First-principles data

With GGA-PBEsol, we obtain for CaLu2Au3 (P4/mmm, tetragonal) (remark: without LO-TO splitting) a top zone-centre optical mode of 184 1/cm.